* trigonal SnPtS2Se2 in P3m1, No. 156: optB88-vdW calculated E_g (direct) 1.009 eV
* trigonal In2AlSb3 in P3m1, No. 156: GGA-PBEsol ΔE_f -0.1 eV/atom
* orthorhombic TiPO4 in Cmcm, No. 63, under biaxial strain of -1% in the (010) plane: GGA-PBEsol distance from O to its farthest first-shell neighbor 1.579 angstrom, ε_⊥ (normal to the (010) plane) 0.899 %
* vacancy-ordered double perovskite Rb2SnBr6: GGA-PBEsol (remark: without LO-TO splitting) highest optical phonon frequency at Γ 211 1/cm
* CoPtAsI in P3m1: GGA-PBE ρ_calc 9.610 g/cc, average nearest-neighbor distance 2.536 angstrom, unit cell dimension a 3.721 angstrom, average Co-site bond length (7 nearest neighbors) 2.585 angstrom
* hexagonal Gd2O3, -1.5% strain applied along the [1-100] axis: GGA-PBEsol average strain perpendicular to the loading direction 0.684 %
* orthorhombic NaLiSb2Se4 in Pmm2, No. 25, +1% strain applied along the [001] axis: HSE calculated band-gap energy 0.5 eV
* rhombohedral Co3InPbS2 in R-3m, No. 166, under biaxial strain of -3% in the (0001) plane: GGA-PBEsol unit cell dimension a 5.136 angstrom, lattice constant c 13.72 angstrom, ρ_calc 8.948 g/cc, average nearest-neighbor distance 2.281 angstrom, minimum first-shell distance around Co 2.134 angstrom, distance from Co to its farthest first-shell neighbor 2.134 angstrom